Compound	Symmetry	Theory	Result
Cu4Sn7S16	R3m	r²SCAN + SOC	spin splitting of the valence band 0.00 meV; energy separation of the spin-split conduction bands 0.00 meV
NaBeVO4	I-4	r²SCAN + SOC	spin splitting of the valence band 0.00 meV; energy separation of the spin-split conduction bands 0.00 meV
Ba2ZnB6O12	P-1	r²SCAN + SOC	spin splitting of the valence band 0.00 meV; valence-band spin-splitting coefficient α 0.00 eV Å; energy separation of the spin-split conduction bands 0.00 meV; conduction-band spin-splitting coefficient α 0.00 eV Å
GaOBr	Pca2_1	r²SCAN + SOC	spin splitting of the valence band 0.00 meV; valence-band spin-splitting coefficient α 0.09 eV Å; energy separation of the spin-split conduction bands 0.00 meV; conduction-band spin-splitting coefficient α 0.06 eV Å
BaYCuTe3	Cmcm	r²SCAN + SOC	spin splitting of the valence band 0.00 meV; valence-band spin-splitting coefficient α 0.00 eV Å; energy separation of the spin-split conduction bands 0.00 meV; conduction-band spin-splitting coefficient α 0.00 eV Å
Rb2Pd3Se4	Fmmm	r²SCAN + SOC	spin splitting of the valence band 0.00 meV; valence-band spin-splitting coefficient α 0.00 eV Å; energy separation of the spin-split conduction bands 0.00 meV; conduction-band spin-splitting coefficient α 0.00 eV Å
Rb2Na2ThTe4	C2/m	r²SCAN + SOC	spin splitting of the valence band 0.00 meV; valence-band spin-splitting coefficient α 0.00 eV Å; energy separation of the spin-split conduction bands 0.00 meV; conduction-band spin-splitting coefficient α 0.00 eV Å
Al2O3	R3m	r²SCAN + SOC	spin splitting of the valence band 0.00 meV; energy separation of the spin-split conduction bands 0.00 meV
GaIrSe3	P2_1/m	r²SCAN + SOC	spin splitting of the valence band 0.00 meV; valence-band spin-splitting coefficient α 0.00 eV Å; energy separation of the spin-split conduction bands 0.00 meV; conduction-band spin-splitting coefficient α 0.00 eV Å
RbKAgBi	Amm2	r²SCAN + SOC	spin splitting of the valence band 28 meV; energy separation of the spin-split conduction bands 0.00 meV; conduction-band spin-splitting coefficient α 0.11 eV Å
Sr3Lu2O6	I4/mmm	r²SCAN + SOC	spin splitting of the valence band 0.00 meV; valence-band spin-splitting coefficient α 0.00 eV Å; energy separation of the spin-split conduction bands 0.00 meV; conduction-band spin-splitting coefficient α 0.00 eV Å
kieserite-type MgSeO4·H2O	C2/c	r²SCAN + SOC	spin splitting of the valence band 0.00 meV; valence-band spin-splitting coefficient α 0.00 eV Å; energy separation of the spin-split conduction bands 0.00 meV; conduction-band spin-splitting coefficient α 0.00 eV Å